DFT results

Within PBE, UIr2Ge2 [P4/nmm] is found to have a ρ_calc of 14.19 g cm⁻³, a ΔE vs. competing phases of 19 meV per atom, a crystal binding energy relative to isolated atoms of 6.15 eV atom⁻¹ and a density of states at the Fermi level of 1.17 per eV per atom.
MnO(SO4) [Pnma] was studied in r²SCAN+U, where its magnetic moment equals 0.00 μB per atom.